DFT results

| Crystal | System | Theory | Calculated Eg (direct) [eV] |
|---|---|---|---|
| LaFI2 | two-dimensional structure, parallel-stacked bilayer, I on top of I | rev-vdW-DF2 | 2.553 |
| PbAt2 | sheet | HSE | 3.092 |